First-principles data

With DFT (r2SCAN), we obtain for neutral O in an interstitial position (O_{i}) in trigonal Ti2TaW2N5 [P3m1] (40-atom supercell, elemental reference states) a formation energy of 0.11 eV.